{"compound": "tetragonal BaGaIr₂Sn", "space_group": "P4/nmm", "method": "r²SCAN+SOC", "density of states within about 0.2 eV of the Fermi level [states/eV per atom]": 0.440}
{"compound": "tetragonal Cu₂LaSbSn", "space_group": "P4/nmm", "system": "(110) facet, 6.6 Å thick layer", "method": "DFT-r2SCAN", "remark": "doubtful: the cells may differ in a second way, such as a distortion that only some of them made, so their differences needn't come from the stated change", "surface energy [J/m2]": 0.90}
{"compound": "LaYS3", "space_group": "P21/m", "system": "(100) surface, 15.6 Å film", "method": "HISS", "ionization potential [eV]": 6.44}
{"compound": "In4GaAl3N8", "space_group": "Pm", "system": "Cd substituting for In (site 2 of 4), 1 in 8", "method": "optPBE-vdW", "remark": "doubtful: it includes the strain energy of another functional's geometry", "substitution energy [eV]": 1.94}
{"compound": "Hf4CuZn", "space_group": "P4/mcc", "system": "(101) surface, 7.9 Å film", "method": "DFT-r2SCAN", "surface energy [J/m2]": 1.89}
{"compound": "orthorhombic AsBaCaPSn", "space_group": "Cmc2₁", "method": "DFT (LDA)", "remark": "doubtful: it includes the strain energy of another functional's geometry", "energy of mixing from BaCaSnAs2 and BaCaSnP2 in the Cmc21 structure [meV/atom]": 12.22}
{"compound": "ScZrAl", "space_group": "I4mm", "method": "DFT-PBEsol", "elastic Debye temperature [K]": 393.2}
{"compound": "trigonal IrRu₂", "space_group": "P-3m1", "system": "(10-10) facet, 7.0 Å thick layer", "method": "DFT (LDA)", "density of states within about 0.2 eV of the Fermi level [states/eV per atom]": 1.230}
{"compound": "Cs2LiTlCl6", "space_group": "Fm-3m", "system": "neutral Cs vacancy, 30-atom cell", "method": "RS-DDH", "calculated widest gap near the Fermi level [eV]": 3.493, "calculated gap between filled and empty levels [eV]": 0.000, "largest spin moment on one atom [μB]": 0.088}
{"compound": "Pd6CuAs", "space_group": "C2/m", "system": "Au substituting for Cu, 1 in 4", "method": "BEEF-vdW", "density of states within about 0.4 eV of the Fermi level [states/eV per atom]": 0.785}
{"compound": "monoclinic Ge₂MoSi₄Ta₂", "space_group": "C2", "system": "neutral Si monovacancy (VSi) (next to 2 Ge, 3 Mo, 3 Si and 2 Ta), supercell size: 27 atoms", "method": "HSE12s", "density of states within about 0.4 eV of the Fermi level [states/eV per atom]": 0.267}
{"compound": "hexagonal PbSe₂Zn", "space_group": "P6₃mc", "system": "Ag-on-Pb substitution (AgPb), substitution level 1/8", "method": "rev-vdW-DF2", "calculated widest gap near the Fermi level [eV]": 0.695, "calculated gap between filled and empty levels [eV]": 0.000}
{"compound": "tetragonal Mg₂NbPd₃", "space_group": "P4/mmm", "method": "r²SCAN+D3(BJ)-ATM", "volume [Å³/atom]": 15.6}
{"compound": "hexagonal Al₃Ir", "space_group": "P6₃/mmc", "method": "HISS", "density of states within about 0.4 eV of the Fermi level [states/eV per atom]": 0.159}
{"compound": "Hg3Zn3S4Se2", "space_group": "Pmm2", "system": "Li substituting for Zn (site 3 of 3), 1 in 6", "method": "DFT-HSE06", "substitution energy [eV]": 0.60}
{"compound": "trigonal Ge₃N₄ (germanium nitride)", "space_group": "P31c", "method": "DFT-r2SCAN", "formation energy [eV/atom]": -0.16, "measured": "Ge3N4 (phase not stated): formation enthalpy = -15.7 kcal/mol (298 K)"}
{"compound": "triclinic CHf₃N₆Zr₄", "space_group": "P1", "system": "neutral N monovacancy (VN) (site 2 of 6), 28-atom supercell, elemental reference states", "method": "DFT-HSE06", "remark": "doubtful: it includes the strain energy of another functional's geometry", "formation energy [eV]": 3.10}
{"compound": "orthorhombic Co₂Ge₃RhSc₃", "space_group": "Amm2", "system": "(010) facet, 16.6 Å thick layer", "method": "DFT-r2SCAN", "density of states within about 0.2 eV of the Fermi level [states/eV per atom]": 0.652}
{"compound": "BaPdInSn2", "system": "(100) film, about 10 Å thick (on the ordered crystal's own axes)", "method": "DFT-PBEsol", "lattice constant a [Å]": 4.846, "lattice constant b [Å]": 11.24, "mean distance to the nearest neighbour [Å]": 2.831, "height between the outermost atoms [Å]": 7.510}
{"compound": "cubic AlMnPtTi", "space_group": "F-43m", "system": "(110) facet, 4.2 Å thick layer", "method": "DFT-r2SCAN", "remark": "doubtful", "work function [eV]": 4.31}
{"compound": "orthorhombic Cu₂GeS₂Te₂Zn", "space_group": "Fmm2", "system": "Si-on-Ge substitution (SiGe), substitution level 1/4", "method": "BEEF-vdW", "density of states within about 0.4 eV of the Fermi level [states/eV per atom]": 0.136}
{"compound": "monoclinic Pd₇Si₂Sr₃", "space_group": "C2/m", "system": "neutral Pd monovacancy (VPd) (6-fold site), 36-atom supercell, elemental reference states", "method": "DFT-HSE06", "remark": "doubtful: it includes the strain energy of another functional's geometry", "formation energy [eV]": 2.10}
{"compound": "Sc5SnTe5", "space_group": "C2/m", "system": "(010) surface, 8.7 Å film", "method": "DFT-HSE06", "density of states within about 0.2 eV of the Fermi level [states/eV per atom]": 0.340}
{"compound": "gamma′-gallium selenide", "system": "sheet, 2-layer-thick film", "method": "HSE06+D3", "cleavage energy [J/m2]": 0.20}
{"compound": "tetragonal MoNb₂Si₂", "space_group": "P4/mbm", "method": "r²SCAN-L", "density of states within about 0.4 eV of the Fermi level [states/eV per atom]": 0.623}
{"compound": "tetragonal La₂Sb₂Y", "space_group": "P4/mbm", "system": "Ga-on-Sb substitution (GaSb), substitution level 1/16", "method": "SG4", "density of states within about 0.4 eV of the Fermi level [states/eV per atom]": 0.896}
{"compound": "trigonal AlGa₅N₄P₂", "space_group": "P3", "system": "C-on-N substitution (CN) (next to 1 Al and 3 Ga), substitution level 1/12", "method": "DFT-r2SCAN", "lattice constant a [Å]": 5.855, "lattice constant c [Å]": 5.623, "mean distance from the doped site to its 4 nearest neighbours [Å]": 1.999, "change in volume per atom [%]": 0.353}
{"compound": "cubic CoGeMnRh", "space_group": "F-43m", "system": "Pt-on-Rh substitution (PtRh), substitution level 1/8", "method": "DFT-PBEsol", "lattice constant a [Å]": 5.862, "mean distance from the doped site to its 8 nearest neighbours [Å]": 2.572, "change in volume per atom [%]": 0.781}
{"compound": "trigonal Mg₃RuZn₈", "space_group": "P3m1", "system": "Cu-on-Mg substitution (CuMg) (next to 1 Mg, 3 Ru and 12 Zn), substitution level 1/9", "method": "DFT-PBEsol", "substitution energy [eV]": 1.01}
{"compound": "ZrPbO4", "space_group": "I41md", "system": "(110) surface, 12.3 Å film", "method": "DFT-HSE06", "surface energy [J/m2]": 1.06}
{"compound": "tetragonal MgIn₂Se₄ (magnesium indium selenide)", "space_group": "I-42m", "system": "S-on-Se substitution (SSe), 12.5% S doping", "method": "DFT-HSE06", "lattice constant a [Å]": 5.793, "lattice constant c [Å]": 11.89, "mean distance from the doped site to its 3 nearest neighbours [Å]": 2.484, "change in volume per atom [%]": -1.395}
{"compound": "tetragonal N₅Nb₄", "space_group": "I4/m", "system": "C-on-N substitution (CN) (5-fold site), substitution level 1/20", "method": "SevenNet-l3i5 (machine-learned potential)", "substitution energy [eV]": 1.57}